| Formula | Space group | Case | Functional | Remark | Principal ²⁹Si hyperfine value (smallest in size) [MHz] | Principal ²⁹Si hyperfine value (middle in size) [MHz] | Principal ²⁹Si hyperfine value (largest in size) [MHz] |
|---|---|---|---|---|---|---|---|
| diamond cubic Si | Fd3̄m | defect pair of a substitutional nitrogen dopant and a substitutional sulfur dopant, charge 0, spin 1/2, about C3v symmetry, nucleus: Si with 4 Si at 2.36 to 2.37 Å, 5.92 Å from the atom with the most spin, mean of 6 alike | HSE06 | the cell is far too small for this state; sensitive to the k-mesh; the isotropic part lacks core polarization | -15.8 | -16.0 | -17.2 |
| beta-Si₃N₄ | P6₃/m | defect pair of a carbon atom occupying a silicon lattice site and a hafnium atom occupying a silicon lattice site, charge +1, spin 1/2, about C1 symmetry, nucleus: Si with 4 N at 1.70 to 1.77 Å, 3.28 Å from the atom with the most spin | HSE06 | the isotropic part lacks core polarization | 3.36 | 5.36 | 5.50 |
| 4H-SiC | P63mc | Al on Si's site next to O on C's site, 4H polytype, charge 0, spin 1/2, on the hexagonal site of C and the quasi-cubic site of Si, about C1 symmetry, nucleus: Si with 4 C at 1.87 to 1.89 Å, 2.9 Å from the atom with the most spin, the 2nd highest in isotropic coupling's size of 3 such | HSE06 | the isotropic part lacks core polarization | -27.8 | -28.7 | -33.9 |